First-principles data

Q: What does transition-state theory on rev-vdW-DF2//r2SCAN+rVV10 give for MoCl5 adsorbed on a full inhibitor layer of pyrrole (bound by pyrrole + OH* → C4H4N* + H2O; 2.7 per nm²) on a-Al2O3 (7.2 OH/nm²) (surface cell area 1.11 nm², p = 10 Pa) (remark: not checked against measurements; one patch of a glass that a learned potential made; the slab has a lower form; with estimated vibrations)?
A: The log₁₀ of the equilibrium fractional surface coverage of the undissociated molecule at 400 °C, reactions excluded is -6.8.